Simulation summary

When Al3 Cu1 La1 [I4mm] (structure optimized with r2SCAN) is calculated with DFT-r2SCAN, the product ρλ of resistivity and mean free path (constant mean free path, along a) is 18.8 ×10⁻¹⁶ Ω m², the product ρλ of resistivity and mean free path (constant mean free path, along c) is 23.5 ×10⁻¹⁶ Ω m² and the product ρλ of resistivity and mean free path (constant mean free path, from the conductivity's mean over directions) is 20.2 ×10⁻¹⁶ Ω m².
When La1 Rh3 [R-3m] (structure optimized with r2SCAN) is calculated with DFT-PBEsol, the product ρλ of resistivity and mean free path (constant mean free path, along a) is 11.4 ×10⁻¹⁶ Ω m², the product ρλ of resistivity and mean free path (constant mean free path, along c) is 14.1 ×10⁻¹⁶ Ω m² and the product ρλ of resistivity and mean free path (constant mean free path, from the conductivity's mean over directions) is 12.2 ×10⁻¹⁶ Ω m².
We ran DFT-HSE06 on TiAl3-type HfGa<sub>3</sub> (remark: not checked against measurements) and found that its product ρλ of resistivity and mean free path (constant mean free path, along a) is 14.5 ×10⁻¹⁶ Ω m², its product ρλ of resistivity and mean free path (constant mean free path, along c) is 16.6 ×10⁻¹⁶ Ω m² and its product ρλ of resistivity and mean free path (constant mean free path, averaged over directions) is 15.2 ×10⁻¹⁶ Ω m².
We ran LAK on Hf1 Ni3 [P6<sub>3</sub>/mmc] (structure optimized with r2SCAN) and found that its product ρλ of resistivity and mean free path (constant mean free path, along a) is 62.8 ×10⁻¹⁶ Ω m², its product ρλ of resistivity and mean free path (constant mean free path, along c) is 24.7 ×10⁻¹⁶ Ω m² and its product ρλ of resistivity and mean free path (constant mean free path, from the conductivity's mean over directions) is 41.4 ×10⁻¹⁶ Ω m².
When Ag1 Li2 Sn1 [Fm-3m] (structure optimized with r2SCAN) is calculated with DFT-r2SCAN (remark: the lattice has imaginary phonons at 295 K in one or more functionals), the product ρλ of resistivity and mean free path (constant mean free path) is 10.5 ×10⁻¹⁶ Ω m².
When Ni1 O1 Zr3 [Cmcm] (at the r2SCAN equilibrium geometry, lattice constants ordered a < c < b) is calculated with DFT-HSE06, the product ρλ of resistivity and mean free path (constant mean free path, along a) is 14.5 ×10⁻¹⁶ Ω m², the product ρλ of resistivity and mean free path (constant mean free path, along b) is 24.6 ×10⁻¹⁶ Ω m², the product ρλ of resistivity and mean free path (constant mean free path, along c) is 18.4 ×10⁻¹⁶ Ω m² and the product ρλ of resistivity and mean free path (constant mean free path, from the conductivity's mean over directions) is 18.3 ×10⁻¹⁶ Ω m².
When Ge2 Ni3 Sr1 [P6<sub>3</sub>/mmc] (structure optimized with r2SCAN) is calculated with DFT-PBEsol, the product ρλ of resistivity and mean free path (constant mean free path, along a) is 9.11 ×10⁻¹⁶ Ω m², the product ρλ of resistivity and mean free path (constant mean free path, along c) is 96.5 ×10⁻¹⁶ Ω m² and the product ρλ of resistivity and mean free path (constant mean free path, from the conductivity's mean over directions) is 13.1 ×10⁻¹⁶ Ω m².
When C49 ZrSi<sub>2</sub> is calculated with TASK (remark: not checked against measurements), the product ρλ of resistivity and mean free path (constant mean free path, along a) is 23.0 ×10⁻¹⁶ Ω m², the product ρλ of resistivity and mean free path (constant mean free path, along b) is 43.0 ×10⁻¹⁶ Ω m², the product ρλ of resistivity and mean free path (constant mean free path, along c) is 18.6 ×10⁻¹⁶ Ω m² and the product ρλ of resistivity and mean free path (constant mean free path, averaged over directions) is 24.9 ×10⁻¹⁶ Ω m².
We ran DFT-PBEsol on NbTe4 [P4/mcc] (r2SCAN structure) (remark: without dispersion, so weakly bound layers or chains may lie too far apart) and found that its product ρλ of resistivity and mean free path (constant mean free path, along a) is 76.3 ×10⁻¹⁶ Ω m², its product ρλ of resistivity and mean free path (constant mean free path, along c) is 22.7 ×10⁻¹⁶ Ω m² and its product ρλ of resistivity and mean free path (constant mean free path, from the conductivity's mean over directions) is 42.6 ×10⁻¹⁶ Ω m².
When Pd4 Zr3 [R-3] (structure optimized with r2SCAN) is calculated with LAK, the product ρλ of resistivity and mean free path (constant mean free path, along a) is 26.8 ×10⁻¹⁶ Ω m², the product ρλ of resistivity and mean free path (constant mean free path, along c) is 15.1 ×10⁻¹⁶ Ω m² and the product ρλ of resistivity and mean free path (constant mean free path, from the conductivity's mean over directions) is 21.3 ×10⁻¹⁶ Ω m².
When Ir is calculated with LAK (remark: not checked against measurements), the product ρλ of resistivity and mean free path (constant mean free path) is 3.79 ×10⁻¹⁶ Ω m².
We ran r2SCAN with spin–orbit coupling on Lu2Pt [Pnma] (r2SCAN structure, axes b < a < c) and found that its product ρλ of resistivity and mean free path (constant mean free path, along a) is 43.8 ×10⁻¹⁶ Ω m², its product ρλ of resistivity and mean free path (constant mean free path, along b) is 16.7 ×10⁻¹⁶ Ω m², its product ρλ of resistivity and mean free path (constant mean free path, along c) is 33.3 ×10⁻¹⁶ Ω m² and its product ρλ of resistivity and mean free path (constant mean free path, from the conductivity's mean over directions) is 26.6 ×10⁻¹⁶ Ω m².